DFT results

Task: estimate the r²SCAN+rVV10 result for the etch step (*O)Si(OH)3 + H2O(g) → *OH + Si(OH)4(g) (H2O breaking the last Si-O back bond; once the site has reacted with 2 H2O) on (101)-oriented α-cristobalite SiO2 with 4.9 single surface silanol groups per square nanometer (cell area 1.63 nm²) (remark: this method missed its lab check on barriers; a higher saddle may lie on the way).
Answer: activation barrier relative to the adsorbed reactants 1.66 eV, barrier height relative to the separated reactants 0.85 eV and reverse activation energy relative to the adsorbed products 1.22 eV

Task: estimate the HSE06-D3(BJ)//r²SCAN+rVV10 result for the etch step (*GeF)(*Si)2SiF + HF(g) → (*GeF)(*Si)SiF2 + *SiH (HF breaking the Si-Si back bond) on Si0.5Ge0.5(100)(2×1) with two F per dimer (one on each atom) (reactant geometry at Si: r(Si–F) = 1.60, r(Si–Si) = 2.35 and 2.36, r(Si–Ge) = 2.47 Å, scissile bond 2.36 Å, A_cell = 1.22 nm²) (remark: r2SCAN+rVV10 missed its lab check on barriers; one random arrangement of the alloy).
Answer: activation barrier relative to the adsorbed reactants 1.74 eV, barrier height relative to the separated reactants 1.26 eV and reverse activation energy 1.95 eV

Task: estimate the ωB97M-V//r²SCAN+rVV10 result for the reaction Si-H* + PH2(tBu) → Si-PH(tBu)* + H2 (PH2(tBu) = (tert-butyl)phosphine) on H/Si(100)-(2×1) at one H per dimer atom (surface cell area 1.18 nm²) (remark: r2SCAN+rVV10 missed its lab check on barriers).
Answer: activation energy from the adsorbed state 2.30 eV and TS energy relative to separated reactants 1.87 eV

Q: What does rev-vdW-DF2//r²SCAN+rVV10 give for the reaction O-H* + MoO2Br2 → O-MoO2Br* + HBr on (0001) surface of β-Si3N4 with 6.0 OH and 6.0 NH groups per square nanometre (surface cell area 1.50 nm²) (remark: r2SCAN+rVV10 missed its lab check on barriers; the slab has a lower form)?
A: The activation energy from the adsorbed state is 0.99 eV and the TS energy relative to separated reactants is 0.35 eV.

Q: What does r²SCAN+rVV10 give for the etch step *ZnCl + HCl(g) → *ZnCl-Cl + H (on 1 O) (HCl splitting its H-Cl bond; once the site has reacted with 1 HCl) on bare amorphous InGaZnO4 (at a site with one Zn that starts bonded to O at 1.96, O at 1.97, O at 2.05 and Cl at 2.30 Å, 1.16 nm² cell) (remark: not checked against measurements; a barrierless path may exist; one patch of a glass that a learned potential made; the reference surface relaxed to a lower form)?
A: The activation barrier relative to the adsorbed reactants is 0.14 eV, the barrier height relative to the separated reactants is -0.35 eV and the reverse activation energy is 0.60 eV.

Q: What does ωB97M-V//r²SCAN+rVV10 give for the reaction Ge-H* + SiH3Me → Ge-SiH2Me* + H2 (SiH3Me = methylsilane) on Ge(100)-(2×1), with one H on each dimer atom (1.28 nm² cell) (remark: r2SCAN+rVV10 missed its lab check on barriers; other bonds change too)?
A: The activation energy from the adsorbed state is 2.13 eV and the TS energy relative to separated reactants is 1.80 eV.

Task: estimate the optB88-vdW//r²SCAN+rVV10 result for the reaction Si(nPr)Cl3 → SiC3H7Cl2* + Cl* (Si(nPr)Cl3 = trichloro(propyl)silane) on bare Cu(111) (0.88 nm² cell) (remark: r2SCAN+rVV10 missed its lab check on barriers).
Answer: activation energy from the adsorbed state 1.06 eV and TS energy relative to separated reactants 0.31 eV

Task: estimate the HSE06-D3(BJ)//r²SCAN+rVV10 result for the reaction Ru(dmbd)(CO)2* + H2 → RuH(CO)2(dmbd·H)* (and then RuC8H12O2 leaves to the gas) on a-TiO2 with 4.1 OH groups per nm² after chemisorption of Ru(DMBD)(CO)3 as Ru(DMBD)(CO)2* with loss of CO (surface cell area 1.46 nm²) (remark: not checked against measurements; a lower path may exist; one patch of a glass that a learned potential made; the saddle may be that of another motion).
Answer: activation energy from the adsorbed state 1.00 eV and TS energy relative to separated reactants 0.71 eV

Task: estimate the rev-vdW-DF2//r²SCAN+rVV10 result for the reaction Ru(tmm)(CO)3 → Ru(tmm)(CO)2* + CO* (Ru(tmm)(CO)3 = tricarbonyl(trimethylenemethane)ruthenium) at a full inhibitor layer of N,N-dimethylaniline (bound by PhNMe2 → C8H10N* + ½ H2; 2.2 per nm²) on clean (100) surface of TiN (surface cell area 1.78 nm²) (remark: not checked against measurements; its electronic state is in doubt).
Answer: activation energy from the adsorbed state 2.16 eV

Task: estimate the RPBE//r²SCAN+rVV10 result for the reaction O-SiMe3* + H2O → O-H* + SiMe3(OH) (inhibitor's displacement; following O-H* + SiMe3(NMe2) → O-SiMe3* + HNMe2; the grafted Si is bonded to one O of the surface) on hydroxylated α-Al2O3(0001) surface (15.3 bridging OH nm⁻²) (1.37 nm² supercell) (remark: not checked against measurements; other bonds change too; the saddle covers only part of the step).
Answer: activation barrier relative to the adsorbed state 1.87 eV, transition state energy with respect to the isolated reactants 1.69 eV and reverse activation energy from the adsorbed products 2.56 eV